Calculated properties

DFT-HSE06 run on monoclinic zirconium(IV) oxide, Mg at the Zr position next to Nb at the Zr position (Mg_Zr–Nb_Zr), lowest-energy configuration for each charge state (remark: the pair may not be bound; the supercell may bias an open shell's anisotropy; not checked against measurements) finished: lowest of the three principal elastic dipole components, charge -3, Fermi level pinned to the VBM (positive = lattice dilation) = -3.7 eV, intermediate principal component of the defect elastic dipole in charge state -3, Fermi energy at the valence-band maximum, positive for a defect that expands the host = -0.8 eV, elastic dipole tensor, max. principal value (q = -3, EF at VBM, > 0 for expansion) = 10.7 eV
HSE06 ΔSCF on r2SCAN geometries run on a-InGaZnO (In:Ga:Zn = 3:1:2), metal with a share of the trapped electrons at an O vacancy holding one H (charge -1; with two electrons trapped on metals) (remark: not checked against measurements; a learned potential made the glass; most sites may ionize in a larger cell; some sites aren't minima in HSE06; most sites are probably less stable than at charge +1) finished: 1σ spread of the Ga 2p core-level binding-energy shift over 6 sites where that atom is Ga = 0.20 eV
PBE0-D3(BJ) on r2SCAN+rVV10 geometries run on a-C:H with 36 at.% H (modeled as C96H54), reaction C=C + HCl → C(Cl)-CH of one molecule with one C=C bond, at one 1.34 Å bond picked for a low transition state, with the attacked C bonded to 3 C, and the double bond's other C to 1 H and 2 C at angles of 110° and 126° to the bond (remark: the glass is a bond-switching model) finished: calculated Γ-point band gap of the cell before the molecule is introduced = 4.30 eV, calculated band gap Eg of the simulation cell (Γ point, pre-reactive complex) = 4.30 eV, calculated band gap Eg at Γ for the transition structure = 2.46 eV, calculated zone-centre energy gap of the cell at the product geometry = 4.29 eV
rev-vdW-DF2//r2SCAN+rVV10 run on β-phase Si3N4(0001) with mixed surface termination, 6.0 NH2 plus 6.0 NH per nm², etch step (*N)2SiF2 + HCl(g) → (*N)SiClF2 + *NH (HCl breaking the Si-N back bond; once the site has reacted with 1 HF; the site also has a dative bond to *NH2), 1.50 nm² supercell (remark: not checked against measurements; a proton is already shared or passed in the adsorbed state) finished: adsorption energy of the reactant in the initial state, negative when bound = -0.98 eV